crystal  case  functional  remark  isotropic hyperfine coupling A_iso of the ⁷³Ge nucleus [MHz]  uniaxial part (A∥ − A_iso)/2 of the Ge-73 hyperfine tensor [MHz]
zinc-blende SiGe  vacant silicon site, an ordered alloy, charge -2, spin 1, about C3v symmetry, nucleus: Ge with 4 Si at 2.40 to 2.42 Å, 4.12 Å from the atom with the most spin, mean of 6 alike  r2SCAN on HSE06 geometries  the ground state is unsure; the isotropic part lacks core polarization  -5.06  -0.93